Calculated properties

Within r2SCAN, the AlCo<sub>3</sub>NiSi<sub>3</sub> (101) surface (P1) (no spin) is found to have a γ<sub>surf</sub> of 2.06 J m⁻².
the CoLiPb<sub>8</sub>Pd<sub>8</sub>Zr<sub>8</sub> (001) surface (P-42m) was studied in r2SCAN, where its γ<sub>surf</sub> equals 1.36 J m⁻².
Within r²SCAN+rVV10, the (101) surface of Na3V2Mn2H12 (P-4) is found to have a γ<sub>surf</sub> of 0.77 J m⁻².
Within r2SCAN, the (010) surface of Li5PS4Cl2 (Amm2) is found to have a γ<sub>surf</sub> of 0.25 J m⁻².
the B<sub>2</sub>Ni<sub>5</sub>Si (102) surface (I4/mcm) (no spin) was studied in r2SCAN, where its γ<sub>surf</sub> equals 2.02 J m⁻².
The (20-1) surface of W2Al4Si (P2/m) was studied in r2SCAN, where its γ<sub>surf</sub> equals 1.95 J m⁻².
the Au<sub>2</sub>S<sub>2</sub>Sr (102) surface (I4<sub>1</sub>/amd) was studied in r2SCAN, where its γ<sub>surf</sub> equals 0.54 J m⁻².
Within r²SCAN+rVV10, the GeLiTe<sub>2</sub> (011) surface (P-1) is found to have a γ<sub>surf</sub> of 0.26 J m⁻².
Within PBEsol, the AuBiCeO<sub>6</sub>Sr (100) surface (Pm) (remark: may be polar) is found to have a γ<sub>surf</sub> of 0.78 J m⁻².
the Al<sub>2</sub>NiO<sub>6</sub>Si (01-12) surface (R3) was studied in r2SCAN (remark: may be polar), where its γ<sub>surf</sub> equals 1.88 J m⁻².
the Ni<sub>2</sub>Y<sub>5</sub> (11-1) surface (C2/c) (no spin) was studied in r2SCAN, where its γ<sub>surf</sub> equals 1.14 J m⁻².
the Al<sub>2</sub>MgSe<sub>4</sub> (100) surface (P-42m) was studied in r²SCAN+rVV10 (remark: may be polar), where its γ<sub>surf</sub> equals 1.29 J m⁻².
Within r²SCAN+rVV10, the (310) surface of PdS2O7 (Cmcm) is found to have a γ<sub>surf</sub> of 0.18 J m⁻².
The (101) surface of DyMo4Fe8 (I4/mmm) was studied in r2SCAN, where its γ<sub>surf</sub> equals 2.51 J m⁻².
Within r2SCAN, the (100) surface of Li2RuTaO6 (Pc) (remark: may be polar) is found to have a γ<sub>surf</sub> of 1.02 J m⁻².
the hexagonal perovskite Ba<sub>5</sub>O<sub>15</sub>Ta<sub>4</sub> (0001) surface was studied in r2SCAN, where its γ<sub>surf</sub> equals 0.69 J m⁻².